DFT results

V$_{\mathrm{C}}^{×}$ (site 3 of 4) in C7 Ti1 Zr6 in R-3m (42-atom host supercell) was studied in DFT (PBEsol), where its N(E) within ~0.4 eV of E$_{F}$ equals 0.178 states/eV per atom.
Within HSE06+D3(BJ), Bi substituting for Se (site 3 of 4) in TaSe2 in P-6m2 (1 in 24) is found to have a N(E) within ~0.4 eV of E$_{F}$ of 0.547 states/eV per atom.